DFT results

Within r²SCAN, RuZr2 in P-3m1 (lattice parameters set to Ta2Ru values) is found to have a nearest-neighbor distance averaged over all atoms of 2.725 Å and an average nearest-neighbor distance at the 8-coordinate Zr site of 2.773 Å.
Ti2Rh4SiGe in Cmmm (+1.5% biaxial strain in the (001) plane, other dimensions held) was studied in PBEsol, where its nearest-neighbor distance averaged over all atoms equals 2.668 Å, its shortest center-to-vertex distance in the Si coordination polyhedron equals 2.664 Å and its maximum distance from Si to its first-shell neighbors equals 2.814 Å.
Within r²SCAN, delafossite CuYO2 in R-3m ((11-20) in-plane biaxial strain of +2%, no out-of-plane cell relaxation) is found to have a nearest-neighbor distance averaged over all atoms of 1.955 Å, a shortest center-to-vertex distance in the Y coordination polyhedron of 2.307 Å and a maximum distance from Y to its first-shell neighbors of 2.326 Å.
Within r²SCAN, niobium nitride in I4_1md ((001) in-plane biaxial strain of +2.4%, no out-of-plane cell relaxation) is found to have a nearest-neighbor distance averaged over all atoms of 2.264 Å, a shortest center-to-vertex distance in the Nb coordination polyhedron of 2.264 Å and a maximum distance from Nb to its first-shell neighbors of 2.287 Å.
Hg4MgSe3Te2 in R3m (lattice parameters set to MgCd4Se3Te2 values) was studied in r²SCAN, where its nearest-neighbor distance averaged over all atoms equals 2.689 Å and its average nearest-neighbor distance at the 4-coordinate Hg site equals 2.732 Å.
BiNbO4 in P2/c (on the lattice of InNbO4) was studied in HSE06, where its nearest-neighbor distance averaged over all atoms equals 1.932 Å and its average nearest-neighbor distance at the 6-coordinate Bi site equals 2.301 Å.
Within r²SCAN, PbZnCu2O4 in C2/m (lattice parameters set to Cu2ZnSnO4 values) is found to have a nearest-neighbor distance averaged over all atoms of 1.871 Å and an average nearest-neighbor distance at the 6-coordinate Pb site of 2.166 Å.
Ag3K2CsSb2 in R-3m (lattice parameters set to RbK2Ag3Sb2 values) was studied in r²SCAN, where its nearest-neighbor distance averaged over all atoms equals 3.088 Å and its average nearest-neighbor distance at the 18-coordinate Cs site equals 4.080 Å.
Within r²SCAN, Fe2SrO6 in P-31m (lattice parameters set to SrRu2O6 values) is found to have a nearest-neighbor distance averaged over all atoms of 1.976 Å and an average nearest-neighbor distance at the 6-coordinate Fe site of 1.899 Å.
Within r²SCAN, WHfAg2O6 in R-3 (lattice parameters set to Na2HfWO6 values) is found to have a nearest-neighbor distance averaged over all atoms of 2.023 Å and an average nearest-neighbor distance at the 3-coordinate Ag site of 2.380 Å.
Cu2NiMn in I4/mmm (lattice parameters set to MnPtCu2 values) was studied in r²SCAN, where its nearest-neighbor distance averaged over all atoms equals 2.644 Å and its average nearest-neighbor distance at the 12-coordinate Ni site equals 2.655 Å.
Within r²SCAN, Ru2YGe2 in I4/mmm (lattice parameters set to CaRu2Ge2 values) is found to have a nearest-neighbor distance averaged over all atoms of 2.599 Å and an average nearest-neighbor distance at the 18-coordinate Y site of 3.323 Å.